[PBE+D3] witherite (barium carbonate) (Pnma, #62): formation energy = -2.3 eV/atom [experimental value: formation enthalpy = -1218.8 kJ/mol (witherite, 298.15 K)]
[DFT-LDA] rock-salt SrSe (Fm-3m): formation energy = -2.1 eV/atom [experimental value: formation enthalpy = -385.8 kJ/mol, or -1.999 eV/atom (298 K)]